Computed values

- (010)-oriented Ir₂Si surface (Pnma, No. 62), 8.0 Å film: r2SCAN WF 5.1 eV
- (100)-oriented Zn₈Rh surface (I4/mmm, No. 139), 8.2 Å film: LDA WF 4.2 eV
- (100)-oriented Ge₂Si₂C surface (Imm2, No. 44), 7.1 Å film: AM05 (remark: doubtful: the cells may differ in a second way, such as a distortion that only some of them made, so their differences needn't come from the stated change) WF 4.3 eV
- (110)-oriented Al₂CuRu surface (Fm3̄m, No. 225), 4.2 Å film: r²SCAN+SOC WF 4.5 eV
- (100)-oriented Zn₆Au₂Pd surface (C2/m, No. 12), 8.3 Å film: HSE06 (remark: doubtful) WF 4.1 eV
- (101̄1)-oriented InCo surface (P6/mmm, No. 191), 10.4 Å film: HISS WF 4.0 eV
- (010)-oriented Co₂La₃Ge₄ surface (C2/m, No. 12), 4.2 Å film: PBEsol WF 3.0 eV
- Hf5In3, (110) film, about 11 Å thick ({100} on the underlying cubic axes): PBEsol WF 4.0 eV
- (111)-oriented L12 NiFe₃ surface (Pm3̄m, No. 221), 8.0 Å film: PBEsol WF 5.1 eV
- (110)-oriented Ru₄CrTi₃ surface (P4/mmm, No. 123), 8.6 Å film: r2SCAN WF 4.6 eV
- Rh₈W, (110)-oriented slab, about 11 Å thick ({100} on the underlying cubic axes): SG4 WF 4.8 eV
- (001)-oriented Fe₃N₂ surface (Pnma, No. 62), 22.0 Å film: HSE06 WF 4.4 eV
- TiAl3N4 (I4/mmm), (100) surface, 10.3 Å film: r2SCAN WF 2.0 eV
- (001)-oriented MnTiSb surface (P4/nmm, No. 129), 6.0 Å film: PBEsol WF 3.7 eV
- LaPt4CuGa2 (R-3m), (11-20) surface, 6.4 Å film: HSE06 WF 4.3 eV
- (100)-oriented Ag₂TeI₄ surface (I4/m, No. 87), 4.0 Å film: HLE17 WF 7.0 eV
- (110)-oriented CuRuNb surface (I4mm, No. 107), 11.4 Å film: BEEF-vdW WF 4.7 eV
- (100)-oriented PdCoAs₆ surface (C2/m, No. 12), 8.4 Å film: r2SCAN WF 4.8 eV
- (100)-oriented PdV₅ surface (C2/m, No. 12), 17.7 Å film: r2SCAN WF 4.0 eV
- (110)-oriented ZnAgSc₄ surface (P4/mmm, No. 123), 4.6 Å film: HSEsol (remark: doubtful: the differences between the cells may be largely numerical noise or rounding) WF 3.2 eV
- W6Ag (R-3), (10-10) surface, 10.3 Å film: optB88-vdW WF 4.8 eV
- W2IrRh (P4/mmm), (110) surface, 5.8 Å film: r2SCAN WF 4.7 eV
- (110)-oriented LaMg₅Sr₄ surface (P4/mmm, No. 123), 11.5 Å film: r2SCAN WF 2.8 eV
- TaSSe (R3m), sheet, 4 layers: r²SCAN+rVV10 (remark: doubtful) WF 5.9 eV